Calculated properties

interphase-boundary diffusion of S along coincidence-matched Ir(111)/Al-terminated α-Al2O3(0001), commensurate 3:1 interface supercell, rotated 30°, Al2O3 strained -1.1%/-1.1% by r²SCAN (remark: this method missed its lab check; an idealized interface; the cell's two interfaces act on each other across the thin layer) => solute segregation energy from the preferred site in bulk iridium (negative for binding) -1.46 eV
B diffusion within the Σ5 symmetric tilt grain boundary with (210) boundary plane and [001] tilt axis in fcc Ir by r²SCAN (remark: this method missed its lab check) => solute segregation energy from the preferred site in bulk iridium (negative for binding) -1.85 eV
O hopping along the Ir/TiN coincidence interface (Ir(111) ∥ TiN(111), Ti-terminated), commensurate 16:13 interface supercell, rotated 13.9°, TiN strained 0.8%/0.8% by r²SCAN (remark: this method missed its lab check; an idealized interface; metastable, as the host can rebuild around the defect) => solute segregation energy from the preferred site in bulk iridium (negative for binding) -3.21 eV